Simulation summary

Within ωB97M-V/SMD//B3LYP-D4, the second transition state in the aqueous cleavage of the Si-F bond of Si(OH)3-F by acid hydrolysis with H3O⁺ (6 further explicit waters, etchant at 1 mol/L, associative path; at this point: H transfer) is found to have a bond order (Wiberg) of the Si–F linkage to the departing fragment of 0.46, an IAO net charge q(Si) of the central atom of 1.92 e and a q_IAO(leaving F) of -0.63 e.